Relaxed structures from a DFT study of Si2Cl6 adsorbed on Ni/Si-terminated NiSi(111) precovered with 5.2 Cl per nm²

They can include metastable forms and reference structures, such as a clean host or a free molecule. Learned potentials proposed many of the starting structures, and made any amorphous part.

A slab (Cl12Ni42Si50), relaxed in rev-vdW-DF2 with the first 51 atoms held:
104
Lattice="12.2077 0 0 -3.6401 9.4845 0 0 0 30" pbc="T T F"
Si 10.925 0.632 6
Si 5.643 3.794 6
Si 0.36 6.955 6
Ni 10.224 2.833 6.214
Ni 4.942 5.995 6.214
Ni -0.341 9.156 6.214
Si 5.426 0.475 6.349
Si 0.144 3.637 6.349
Si 7.069 6.798 6.349
Si 1.746 1.488 6.425
Si 8.671 4.65 6.425
Si 3.389 7.811 6.425
Ni 3.874 2.291 6.56
Ni -1.409 5.453 6.56
Ni 5.516 8.614 6.56
Si 8.455 1.331 6.774
Si 3.172 4.492 6.774
Si -2.11 7.654 6.774
Ni 6.365 2.25 7.511
Ni 1.083 5.412 7.511
Ni 8.008 8.573 7.511
Ni -0.119 1.743 7.78
Ni 6.806 4.905 7.78
Ni 1.523 8.066 7.78
Si 9.998 2.662 8.517
Si 4.716 5.824 8.517
Si -0.567 8.985 8.517
Ni 2.372 1.702 8.731
Ni 9.297 4.863 8.731
Ni 4.015 8.025 8.731
Si 6.102 0.357 8.942
Si 4.499 2.505 8.866
Si 0.82 3.518 8.942
Si -0.783 5.667 8.866
Si 7.745 6.68 8.942
Si 6.142 8.828 8.866
Ni 8.229 1.16 9.077
Ni 2.947 4.321 9.077
Ni -2.336 7.483 9.077
Si 0.603 0.2 9.291
Si 7.528 3.361 9.291
Si 2.246 6.522 9.291
Ni 10.721 1.119 10.028
Ni 5.438 4.28 10.028
Ni 0.156 7.441 10.028
Ni 4.236 0.612 10.296
Ni -1.046 3.773 10.296
Ni 5.879 6.934 10.296
Si 2.147 1.531 11.033
Si 9.072 4.692 11.033
Si 3.789 7.854 11.033
Ni 1.448 3.745 11.18
Ni 6.706 0.568 11.258
Ni 8.348 6.916 11.29
Si 8.855 1.362 11.424
Si 5.16 2.387 11.447
Si 3.582 4.518 11.424
Si -1.7 7.7 11.433
Si 6.805 8.725 11.386
Ni 7.322 3.15 11.529
Si -0.107 5.553 11.461
Ni 2.039 6.315 11.542
Ni 0.399 0.052 11.627
Si -0.286 2.251 11.756
Si 6.609 5.371 11.766
Si 1.305 8.533 11.781
Ni 2.815 0.007 12.658
Ni 9.756 3.087 12.727
Ni 4.424 6.261 12.715
Ni -1.991 5.752 12.823
Ni 4.944 8.947 12.82
Ni 3.283 2.64 12.851
Si 1.302 3.569 13.543
Si 6.549 0.246 13.636
Ni 5.809 2.514 13.626
Ni 7.396 8.732 13.558
Ni 0.477 5.744 13.681
Si 8.164 6.505 13.656
Si 7.845 3.454 13.827
Ni -0.4 1.849 13.908
Ni 6.341 5.069 13.94
Si 2.536 6.661 13.855
Si -1.075 7.504 14.017
Ni 1.058 8.288 13.965
Si 9.637 1.077 14.073
Si -2.725 9.268 14.083
Si 4.238 4.241 14.154
Si 4.198 1.047 14.266
Si -1.062 4.135 14.268
Si 5.78 7.318 14.279
Cl 0.677 1.059 15.874
Cl 9.066 1.259 16.089
Cl 3.506 4.409 16.131
Cl 4.023 0.903 16.343
Cl -1.418 4.32 16.311
Cl 5.381 7.356 16.317
Cl 6.969 4.013 17.146
Cl 8.683 6.346 18.824
Si 7.396 4.763 19.008
Cl 10.242 2.629 19.521
Cl 5.662 5.386 19.9
Cl 7.197 1.349 19.992
Si 8.363 3.015 20.234
Cl 8.466 3.507 22.219

A slab (Cl12Ni42Si50), relaxed in rev-vdW-DF2 with the first 51 atoms held:
104
Lattice="12.2077 0 0 -3.6401 9.4845 0 0 0 30" pbc="T T F"
Si 10.925 0.632 6
Si 5.643 3.794 6
Si 0.36 6.955 6
Ni 10.224 2.833 6.214
Ni 4.942 5.995 6.214
Ni -0.341 9.156 6.214
Si 5.426 0.475 6.349
Si 0.144 3.637 6.349
Si 7.069 6.798 6.349
Si 1.746 1.488 6.425
Si 8.671 4.65 6.425
Si 3.389 7.811 6.425
Ni 3.874 2.291 6.56
Ni -1.409 5.453 6.56
Ni 5.516 8.614 6.56
Si 8.455 1.331 6.774
Si 3.172 4.492 6.774
Si -2.11 7.654 6.774
Ni 6.365 2.25 7.511
Ni 1.083 5.412 7.511
Ni 8.008 8.573 7.511
Ni -0.119 1.743 7.78
Ni 6.806 4.905 7.78
Ni 1.523 8.066 7.78
Si 9.998 2.662 8.517
Si 4.716 5.824 8.517
Si -0.567 8.985 8.517
Ni 2.372 1.702 8.731
Ni 9.297 4.863 8.731
Ni 4.015 8.025 8.731
Si 6.102 0.357 8.942
Si 4.499 2.505 8.866
Si 0.82 3.518 8.942
Si -0.783 5.667 8.866
Si 7.745 6.68 8.942
Si 6.142 8.828 8.866
Ni 8.229 1.16 9.077
Ni 2.947 4.321 9.077
Ni -2.336 7.483 9.077
Si 0.603 0.2 9.291
Si 7.528 3.361 9.291
Si 2.246 6.522 9.291
Ni 10.721 1.119 10.028
Ni 5.438 4.28 10.028
Ni 0.156 7.441 10.028
Ni 4.236 0.612 10.296
Ni -1.046 3.773 10.296
Ni 5.879 6.934 10.296
Si 2.147 1.531 11.033
Si 9.072 4.692 11.033
Si 3.789 7.854 11.033
Ni 6.709 0.574 11.239
Ni 1.425 3.736 11.246
Ni 8.351 6.898 11.241
Si 8.863 1.356 11.428
Si 5.167 2.394 11.447
Si 3.582 4.518 11.43
Si -0.115 5.556 11.444
Si -1.701 7.68 11.426
Si 6.808 8.716 11.444
Ni 7.329 3.151 11.535
Ni 2.048 6.312 11.536
Ni -3.237 9.47 11.529
Si -0.305 2.21 11.767
Si 6.619 5.372 11.765
Si 1.339 8.534 11.763
Ni 9.724 3.115 12.71
Ni 4.442 6.276 12.717
Ni -0.834 9.437 12.711
Ni 3.293 2.639 12.843
Ni -1.99 5.803 12.834
Ni 4.936 8.961 12.838
Si 6.54 0.27 13.624
Ni 5.802 2.536 13.632
Si 1.254 3.429 13.633
Ni 0.517 5.689 13.63
Si 8.182 6.595 13.628
Ni 7.442 8.857 13.63
Si 0.906 0.338 13.825
Si 7.832 3.505 13.847
Ni -0.57 1.964 13.944
Ni 6.359 5.127 13.941
Si 2.547 6.657 13.851
Ni 1.079 8.284 13.938
Si 9.541 1.1 14.13
Si 4.264 4.263 14.133
Si -1.017 7.422 14.126
Si 4.19 1.048 14.28
Si -1.11 4.213 14.277
Si 5.828 7.373 14.282
Cl 8.801 1.321 16.098
Cl 3.557 4.469 16.113
Cl -1.695 7.631 16.11
Cl 3.869 1.032 16.332
Cl -1.522 4.244 16.309
Cl 5.493 7.374 16.332
Cl 0.143 1.058 17.163
Cl 1.179 3.652 19.017
Si 0.499 1.723 19.073
Cl 9.374 2.984 19.517
Cl 1.908 0.517 19.942
Cl 6.263 9.197 19.963
Si 10.683 1.586 20.242
Cl 11.002 1.918 22.237

A slab (Cl12Ni42Si50), relaxed in rev-vdW-DF2 with the first 51 atoms held:
104
Lattice="12.2077 0 0 -3.6401 9.4845 0 0 0 30" pbc="T T F"
Si 10.925 0.632 6
Si 5.643 3.794 6
Si 0.36 6.955 6
Ni 10.224 2.833 6.214
Ni 4.942 5.995 6.214
Ni -0.341 9.156 6.214
Si 5.426 0.475 6.349
Si 0.144 3.637 6.349
Si 7.069 6.798 6.349
Si 1.746 1.488 6.425
Si 8.671 4.65 6.425
Si 3.389 7.811 6.425
Ni 3.874 2.291 6.56
Ni -1.409 5.453 6.56
Ni 5.516 8.614 6.56
Si 8.455 1.331 6.774
Si 3.172 4.492 6.774
Si -2.11 7.654 6.774
Ni 6.365 2.25 7.511
Ni 1.083 5.412 7.511
Ni 8.008 8.573 7.511
Ni -0.119 1.743 7.78
Ni 6.806 4.905 7.78
Ni 1.523 8.066 7.78
Si 9.998 2.662 8.517
Si 4.716 5.824 8.517
Si -0.567 8.985 8.517
Ni 2.372 1.702 8.731
Ni 9.297 4.863 8.731
Ni 4.015 8.025 8.731
Si 6.102 0.357 8.942
Si 4.499 2.505 8.866
Si 0.82 3.518 8.942
Si -0.783 5.667 8.866
Si 7.745 6.68 8.942
Si 6.142 8.828 8.866
Ni 8.229 1.16 9.077
Ni 2.947 4.321 9.077
Ni -2.336 7.483 9.077
Si 0.603 0.2 9.291
Si 7.528 3.361 9.291
Si 2.246 6.522 9.291
Ni 10.721 1.119 10.028
Ni 5.438 4.28 10.028
Ni 0.156 7.441 10.028
Ni 4.236 0.612 10.296
Ni -1.046 3.773 10.296
Ni 5.879 6.934 10.296
Si 2.147 1.531 11.033
Si 9.072 4.692 11.033
Si 3.789 7.854 11.033
Ni 8.371 6.907 11.185
Ni 6.705 0.594 11.287
Ni 1.423 3.73 11.258
Si 8.864 1.375 11.431
Si 5.163 2.402 11.385
Si 3.572 4.525 11.424
Si -0.12 5.55 11.447
Si -1.701 7.678 11.422
Ni 2.042 6.316 11.536
Si 6.817 8.714 11.461
Ni -3.245 9.476 11.541
Ni 7.323 3.214 11.625
Si -0.336 2.211 11.779
Si 6.637 5.412 11.759
Si 1.327 8.533 11.763
Ni 9.74 3.167 12.655
Ni 4.466 6.249 12.73
Ni -0.857 9.42 12.712
Ni 3.302 2.622 12.818
Ni -2 5.803 12.85
Ni 4.933 8.912 12.821
Ni 5.753 2.412 13.557
Si 1.268 3.401 13.637
Ni 0.53 5.672 13.624
Si 8.227 6.727 13.552
Si 6.522 0.184 13.653
Ni 7.399 8.897 13.683
Si 0.894 0.324 13.851
Ni 6.522 5.011 13.911
Si 2.562 6.617 13.854
Ni 1.062 8.229 13.933
Si 9.489 1.179 14.01
Ni -0.582 1.959 13.96
Si 7.841 2.946 14.083
Si 4.351 4.239 14.069
Si -1.038 7.399 14.155
Si 4.14 0.993 14.274
Si -1.085 4.205 14.254
Si 5.852 7.295 14.275
Cl 7.593 4.216 15.877
Cl 3.753 4.425 16.08
Cl -1.689 7.538 16.156
Cl 3.753 1.019 16.313
Cl -1.293 4.066 16.323
Cl 5.454 7.461 16.312
Cl 11.661 0.461 17.309
Cl 1.459 3.73 18.808
Si 11.359 1.028 19.257
Cl 9.746 2.288 19.357
Cl 2.651 0.788 19.867
Si 1.089 2.107 19.999
Cl 7.36 8.851 20.397
Cl 0.855 2.709 21.942

A slab (Cl12Ni42Si50), relaxed in rev-vdW-DF2 with the first 51 atoms held:
104
Lattice="12.2077 0 0 -3.6401 9.4845 0 0 0 30" pbc="T T F"
Si 10.925 0.632 6
Si 5.643 3.794 6
Si 0.36 6.955 6
Ni 10.224 2.833 6.214
Ni 4.942 5.995 6.214
Ni -0.341 9.156 6.214
Si 5.426 0.475 6.349
Si 0.144 3.637 6.349
Si 7.069 6.798 6.349
Si 1.746 1.488 6.425
Si 8.671 4.65 6.425
Si 3.389 7.811 6.425
Ni 3.874 2.291 6.56
Ni -1.409 5.453 6.56
Ni 5.516 8.614 6.56
Si 8.455 1.331 6.774
Si 3.172 4.492 6.774
Si -2.11 7.654 6.774
Ni 6.365 2.25 7.511
Ni 1.083 5.412 7.511
Ni 8.008 8.573 7.511
Ni -0.119 1.743 7.78
Ni 6.806 4.905 7.78
Ni 1.523 8.066 7.78
Si 9.998 2.662 8.517
Si 4.716 5.824 8.517
Si -0.567 8.985 8.517
Ni 2.372 1.702 8.731
Ni 9.297 4.863 8.731
Ni 4.015 8.025 8.731
Si 6.102 0.357 8.942
Si 4.499 2.505 8.866
Si 0.82 3.518 8.942
Si -0.783 5.667 8.866
Si 7.745 6.68 8.942
Si 6.142 8.828 8.866
Ni 8.229 1.16 9.077
Ni 2.947 4.321 9.077
Ni -2.336 7.483 9.077
Si 0.603 0.2 9.291
Si 7.528 3.361 9.291
Si 2.246 6.522 9.291
Ni 10.721 1.119 10.028
Ni 5.438 4.28 10.028
Ni 0.156 7.441 10.028
Ni 4.236 0.612 10.296
Ni -1.046 3.773 10.296
Ni 5.879 6.934 10.296
Si 2.147 1.531 11.033
Si 9.072 4.692 11.033
Si 3.789 7.854 11.033
Ni 6.708 0.574 11.243
Ni 1.427 3.737 11.238
Ni 8.351 6.898 11.244
Si 8.862 1.355 11.427
Si 5.169 2.394 11.447
Si 3.582 4.52 11.428
Si -0.114 5.555 11.446
Si -1.701 7.678 11.428
Si 6.81 8.717 11.442
Ni 7.329 3.151 11.536
Ni 2.048 6.313 11.536
Ni -3.234 9.473 11.534
Si -0.302 2.211 11.76
Si 6.62 5.372 11.765
Si 1.337 8.534 11.766
Ni 9.728 3.112 12.712
Ni 4.442 6.277 12.715
Ni -0.84 9.436 12.71
Ni 3.293 2.64 12.832
Ni -1.987 5.799 12.84
Ni 4.935 8.957 12.837
Si 6.538 0.271 13.634
Ni 5.799 2.531 13.637
Si 1.258 3.432 13.624
Ni 0.519 5.697 13.633
Si 8.182 6.583 13.629
Ni 7.448 8.845 13.623
Si 0.908 0.332 13.85
Si 7.832 3.494 13.847
Si 2.549 6.673 13.847
Ni -0.558 1.961 13.934
Ni 6.359 5.118 13.94
Ni 1.073 8.291 13.943
Si 9.557 1.094 14.109
Si 4.26 4.264 14.124
Si -1.02 7.422 14.133
Si 4.174 1.052 14.277
Si -1.095 4.208 14.277
Si 5.83 7.367 14.28
Cl 8.9 1.287 16.097
Cl 3.505 4.505 16.084
Cl -1.724 7.631 16.114
Cl 3.777 1.079 16.314
Cl -1.447 4.194 16.324
Cl 5.49 7.35 16.328
Cl 6.87 3.845 17.586
Cl 2.793 9.142 18.373
Si 6.274 3.125 19.411
Cl 4.229 3.06 19.494
Cl 9.179 1.04 19.697
Si 7.133 0.974 19.778
Cl 6.98 4.367 20.879
Cl 6.54 0.355 21.638

A slab (Cl12Ni42Si50), relaxed in rev-vdW-DF2 with the first 51 atoms held:
104
Lattice="12.2077 0 0 -3.6401 9.4845 0 0 0 30" pbc="T T F"
Si 10.925 0.632 6
Si 5.643 3.794 6
Si 0.36 6.955 6
Ni 10.224 2.833 6.214
Ni 4.942 5.995 6.214
Ni -0.341 9.156 6.214
Si 5.426 0.475 6.349
Si 0.144 3.637 6.349
Si 7.069 6.798 6.349
Si 1.746 1.488 6.425
Si 8.671 4.65 6.425
Si 3.389 7.811 6.425
Ni 3.874 2.291 6.56
Ni -1.409 5.453 6.56
Ni 5.516 8.614 6.56
Si 8.455 1.331 6.774
Si 3.172 4.492 6.774
Si -2.11 7.654 6.774
Ni 6.365 2.25 7.511
Ni 1.083 5.412 7.511
Ni 8.008 8.573 7.511
Ni -0.119 1.743 7.78
Ni 6.806 4.905 7.78
Ni 1.523 8.066 7.78
Si 9.998 2.662 8.517
Si 4.716 5.824 8.517
Si -0.567 8.985 8.517
Ni 2.372 1.702 8.731
Ni 9.297 4.863 8.731
Ni 4.015 8.025 8.731
Si 6.102 0.357 8.942
Si 4.499 2.505 8.866
Si 0.82 3.518 8.942
Si -0.783 5.667 8.866
Si 7.745 6.68 8.942
Si 6.142 8.828 8.866
Ni 8.229 1.16 9.077
Ni 2.947 4.321 9.077
Ni -2.336 7.483 9.077
Si 0.603 0.2 9.291
Si 7.528 3.361 9.291
Si 2.246 6.522 9.291
Ni 10.721 1.119 10.028
Ni 5.438 4.28 10.028
Ni 0.156 7.441 10.028
Ni 4.236 0.612 10.296
Ni -1.046 3.773 10.296
Ni 5.879 6.934 10.296
Si 2.147 1.531 11.033
Si 9.072 4.692 11.033
Si 3.789 7.854 11.033
Ni 6.708 0.574 11.241
Ni 1.427 3.737 11.238
Ni 8.351 6.898 11.245
Si 8.862 1.357 11.426
Si 5.168 2.393 11.446
Si 3.582 4.519 11.428
Si -0.115 5.555 11.447
Si -1.7 7.679 11.43
Si 6.811 8.717 11.442
Ni 7.329 3.151 11.534
Ni 2.047 6.313 11.535
Ni -3.234 9.473 11.535
Si -0.301 2.211 11.761
Si 6.62 5.372 11.765
Si 1.337 8.534 11.766
Ni 9.729 3.114 12.71
Ni 4.442 6.277 12.713
Ni -0.84 9.437 12.715
Ni 3.294 2.639 12.835
Ni -1.989 5.8 12.841
Ni 4.935 8.959 12.834
Si 6.538 0.27 13.631
Ni 5.801 2.533 13.634
Si 1.258 3.432 13.624
Ni 0.519 5.697 13.632
Si 8.18 6.587 13.632
Ni 7.446 8.847 13.626
Si 7.833 3.502 13.841
Si 2.549 6.672 13.847
Si 0.906 0.332 13.851
Ni -0.559 1.962 13.934
Ni 6.357 5.123 13.942
Ni 1.073 8.29 13.943
Si 9.555 1.097 14.106
Si 4.261 4.263 14.125
Si -1.02 7.423 14.135
Si 4.181 1.052 14.281
Si -1.094 4.209 14.278
Si 5.822 7.371 14.282
Cl 8.879 1.305 16.086
Cl 3.514 4.499 16.087
Cl -1.724 7.632 16.116
Cl 3.821 1.067 16.326
Cl -1.436 4.191 16.326
Cl 5.45 7.383 16.325
Cl 7.03 4.107 17.473
Cl 6.606 0.025 18.634
Si 6.482 3.552 19.37
Cl 4.44 3.465 19.505
Cl 9.417 1.52 19.68
Si 7.38 1.451 19.886
Cl 7.2 4.936 20.699
Cl 6.902 0.985 21.822

A slab (Cl12Ni42Si50), relaxed in rev-vdW-DF2 with the first 51 atoms held:
104
Lattice="12.2077 0 0 -3.6401 9.4845 0 0 0 30" pbc="T T F"
Si 10.925 0.632 6
Si 5.643 3.794 6
Si 0.36 6.955 6
Ni 10.224 2.833 6.214
Ni 4.942 5.995 6.214
Ni -0.341 9.156 6.214
Si 5.426 0.475 6.349
Si 0.144 3.636 6.349
Si 7.069 6.798 6.349
Si 1.746 1.488 6.425
Si 8.671 4.65 6.425
Si 3.389 7.811 6.425
Ni 3.874 2.291 6.56
Ni -1.409 5.453 6.56
Ni 5.516 8.614 6.56
Si 8.455 1.331 6.774
Si 3.172 4.492 6.774
Si -2.11 7.654 6.774
Ni 6.365 2.25 7.511
Ni 1.083 5.412 7.511
Ni 8.008 8.573 7.511
Ni -0.119 1.743 7.78
Ni 6.806 4.904 7.78
Ni 1.523 8.066 7.78
Si 9.998 2.662 8.517
Si 4.716 5.824 8.517
Si -0.567 8.985 8.517
Ni 2.372 1.702 8.731
Ni 9.297 4.863 8.731
Ni 4.015 8.025 8.731
Si 6.102 0.357 8.942
Si 4.499 2.505 8.866
Si 0.82 3.518 8.942
Si -0.783 5.666 8.866
Si 7.745 6.68 8.942
Si 6.142 8.828 8.866
Ni 8.229 1.16 9.077
Ni 2.947 4.321 9.077
Ni -2.336 7.483 9.077
Si 0.603 0.2 9.291
Si 7.528 3.361 9.291
Si 2.246 6.522 9.291
Ni 10.721 1.118 10.028
Ni 5.438 4.28 10.028
Ni 0.156 7.442 10.028
Ni 4.236 0.612 10.296
Ni -1.046 3.773 10.296
Ni 5.879 6.934 10.296
Si 2.147 1.531 11.033
Si 9.072 4.692 11.033
Si 3.789 7.854 11.033
Ni 6.708 0.574 11.24
Ni 1.424 3.736 11.247
Ni 8.352 6.898 11.239
Si 8.863 1.354 11.427
Si 5.167 2.394 11.445
Si 3.58 4.518 11.43
Si -0.115 5.556 11.446
Si -1.7 7.683 11.425
Si 6.81 8.716 11.445
Ni 7.33 3.15 11.533
Ni 2.047 6.312 11.537
Ni -3.236 9.474 11.533
Si -0.305 2.211 11.767
Si 6.621 5.372 11.763
Si 1.338 8.534 11.764
Ni 9.724 3.113 12.705
Ni 4.443 6.275 12.716
Ni -0.837 9.438 12.714
Ni 3.292 2.637 12.841
Ni -1.99 5.805 12.831
Ni 4.937 8.96 12.838
Si 6.542 0.266 13.625
Ni 5.805 2.532 13.627
Si 1.252 3.429 13.637
Ni 0.514 5.689 13.636
Si 8.184 6.596 13.626
Ni 7.443 8.857 13.632
Si 0.905 0.342 13.837
Si 7.835 3.498 13.846
Ni -0.571 1.965 13.945
Ni 6.364 5.124 13.937
Si 2.547 6.655 13.852
Ni 1.079 8.282 13.939
Si 9.542 1.098 14.133
Si 4.269 4.26 14.121
Si -1.019 7.424 14.127
Si 4.194 1.047 14.277
Si -1.119 4.213 14.274
Si 5.829 7.37 14.279
Cl 8.825 1.306 16.108
Cl 3.573 4.468 16.101
Cl -1.708 7.653 16.11
Cl 3.886 1.032 16.329
Cl -1.592 4.256 16.292
Cl 5.492 7.358 16.328
Cl 0.332 1.3 17.387
Cl 1.028 5.347 18.565
Si 0.014 1.951 19.308
Cl 10.267 2.518 19.533
Cl 3.369 3.158 19.538
Si 1.426 3.757 19.792
Cl 0.439 0.421 20.601
Cl 1.128 4.314 21.74
